DFT results

Formula  System  Method  Remark  Mean nearest-neighbor distance of H [Å]  Shortest nearest-neighbor distance of H [Å]  Longest nearest-neighbor distance of H [Å]  Displacement of H from the lattice site [Å]  Mean nearest-neighbor distance of the replaced atom in the undoped host [Å]
α-Ga2O3 (R-3c) doped with H on 1.04% of the O sites (6.5×10²⁰ cm⁻³)  periodic array of neutral dopants, at the undoped r2SCAN lattice, site symmetry 2  r2SCAN meta-GGA  not checked against measurements  2.127  1.841  2.413  0.28  1.999